r²SCAN+rVV10 gives O diffusion along the coincidence interface of Cu(111) with two sheets of graphene (matched at 12:13 surface cells, rotated by 16.1°, graphene strained by -1.5% and -1.5%) (remark: the same calculation in r2SCAN missed its lab check; an idealized interface) a ΔE_sub of O relative to the most stable O state there of 0.91 eV and a relative energy of interstitial O, referenced to the most stable O state there of 0.00 eV.
r²SCAN with a full core hole predicts that the O atom (of those within 4 Å) whose 1s level changes most at an O vacancy (charge +2) in amorphous InGaZnO4 of low density (5.53 g/cm³) (remark: such values missed their lab check; a learned potential made the glass; some sites include a lasting rearrangement of the glass) has an O K-edge XAS onset shift vs. the same atom without the defect (mean of 33 sites) of -0.19 eV, an O K-edge absorption onset shift relative to the same atom without the defect, minimum over 33 sites of -1.40 eV, a change in onset energy of an atom's O K-edge absorption on introducing the defect, highest of 33 sites of 0.72 eV, an O K-edge onset shift std. dev. (1σ, 33 sites) of 0.51 eV, a ΔE_onset at the O K absorption edge (same atom, with defect minus without), mean over the 3 sites with 1 Ga + 3 Zn coordination of 0.07 eV and a ΔE_onset at the O K absorption edge (same atom, with defect minus without), mean over the 5 sites with 2 In + 1 Ga coordination of -0.30 eV.
TASK gives a •N≡Ga2Al dangling bond with an added F, near the interface of Si3N4 on polar-face Al0.25Ga0.75N (1.0 Å into the Al0.25Ga0.75N from interface 2, the N face, (000-1), of Al0.25Ga0.75N against Si3N4) (remark: one site in one model; the glass itself may hold the carrier; a lower structure may be missing; the passivant doesn't stay bonded at the defect; the defect moves or rebonds away from this site; a nearby site is lower; a lower state of another sort isn't counted; its depth differs with its charge; the same calculation in HSE06 missed its lab check) a Fermi level position above the Al0.25Ga0.75N VBM where the stable charge state changes between 0 and -1 of 0.87 eV.
optB86b-vdW predicts that monolayer H-WTe2 on a polar monolayer of α-In2Se3-type Ga2S3 (1×1 on 1×1 cells, the polar layer strained to fit, the polar layer's dipole towards H-WTe2, which lies on its fourfold side) (remark: not checked against measurements; sensitive to the choice of valence shells) has an interlayer adhesion energy of 22.40 meV Å⁻² and an interlayer distance between facing atomic planes of 3.290 Å.